Computed values

With DFT (r2SCAN), we obtain for Ba3Rh(CN)3 (P63/m) (at 300 K) a frequency below which heat is carried (50%) of 34 cm-1 and a frequency below which heat is carried (90%) of 88 cm-1. Calculations on Sm3Si6N11 (P4bm) with DFT (r2SCAN) yield a largest Pockels coefficient of 1.90 pm/V, a largest n3r of 21.8 pm/V and a largest n3r over the permittivity along the field of 1.96 pm/V. Calculations on the strontium iron aluminum oxide Sr₂FeAl₃O₈ (#4) with r2SCAN+U and HSE06 (remark: signs depend on the cell's orientation) yield a piezoelectric strain coefficient (d34) of 0.5 pC/N and a piezoelectric strain coefficient (d36) of -3.0 pC/N. With r2SCAN+U+rVV10 and HSE06, we obtain for VMoO5 (Cm) a strongest infrared line of 515 cm-1, a strongest infrared line's intensity of 2505 km/mol, a total infrared intensity of 8363 km/mol and a highest polar longitudinal frequency of 1069 cm-1.